{"formula": "reaction Si2Cl6* → 2 SiCl3* on Si-terminated PtSi(011) (axes b < a < c) precovered with 5.7 Cl per nm²", "case": "1.58 nm² surface supercell", "xc": "optB88-vdW//rev-vdW-DF2", "remark": "the same calculation in rev-vdW-DF2 missed its lab check on clean surfaces' barriers; the surface itself rearranges; the layer rearranges into a higher form than its reference, and a lower one may exist; a lower path, on which other bonds change too, may exist", "intrinsic activation energy of the surface step, from the adsorbed reactant [eV]": 3.76}
{"formula": "orthorhombic MoN", "sg": "Pnma", "case": "platinum on the molybdenum site, rich limits from the elemental reference phases or the onset of spontaneous vacancy formation, neglecting secondary compound phases", "xc": "r²SCAN", "remark": "not checked against measurements; the perfect host can distort, which makes this less sure", "dissolution energy of Pt from bulk Pt (Mo-rich) [eV]": 4.01, "dissolution energy of Pt from bulk Pt (N-rich) [eV]": 2.99}